{"compound": "InGaAs2", "system": "recoiling Ga atom, CuAu-ordered zinc blende structure, bonded to 4 As, 144-atom cell at 0 K, kicked about 3° off [001], 55° from pointing at a bonded neighbour, on a line that passes 1.9 Å from the As atom 4.6 Å ahead", "method": "r2SCAN molecular dynamics", "remark": "not checked against measurements; from the kinematics of one head-on collision with a free atom", "threshold H ion energy for any lasting displacement damage [eV]": 244, "threshold He ion energy for any lasting displacement damage [eV]": 66.7, "threshold B ion energy for any lasting displacement damage [eV]": 29.5, "threshold F ion energy for any lasting displacement damage [eV]": 20.4, "threshold Ar ion energy for any lasting displacement damage [eV]": 14.8, "threshold As ion energy for any lasting displacement damage [eV]": 13.7}